Simulation summary

Q: What does r2SCAN+SOC give for arsenic at the nitrogen position in tetragonal CuPdBa2N (No. 123) (1 of 6 replaced)?
A: The density of states within about 0.4 eV of the Fermi level is 0.246 states/eV per atom.

Q: What does DFT (r2SCAN) give for antimony at the germanium position in cubic Co7Ti4Ge6 (No. 229) (doped with 16.7% antimony)?
A: The density of states within about 0.4 eV of the Fermi level is 0.862 states/eV per atom.

Task: estimate the rev-vdW-DF2 result for Pb substituting for Co in Co2FeAl (Fm-3m) (1 in 16).
Answer: density of states within about 0.4 eV of the Fermi level 0.698 states/eV per atom, spin polarisation near the Fermi level -42.65 % and largest spin moment on one atom 2.712 μB

Task: estimate the DFT (r2SCAN) result for chlorine at the carbon position in AlZr3C2 MAX phase (1 of 12 replaced).
Answer: density of states within about 0.4 eV of the Fermi level 0.325 states/eV per atom

Task: estimate the r2SCAN+rVV10+SOC result for titanium at the iridium position in A15 IrCr3 (1 of 8 replaced).
Answer: density of states within about 0.4 eV of the Fermi level 1.181 states/eV per atom

Task: estimate the DFT-PBEsol result for Co substituting for Ir in fcc Ir (Fm-3m) (1 in 27).
Answer: density of states within about 0.4 eV of the Fermi level 0.951 states/eV per atom and spin polarisation near the Fermi level 1.97 %

Q: What does rev-vdW-DF2 give for orthorhombic OsOCl2 (No. 71) (remark: doubtful)?
A: The density of states within about 0.4 eV of the Fermi level is 0.264 states/eV per atom.

Q: What does hybrid DFT (HSE06) give for orthorhombic Zn2AuPd5Ca8 (No. 42)?
A: The density of states within about 0.4 eV of the Fermi level is 0.371 states/eV per atom.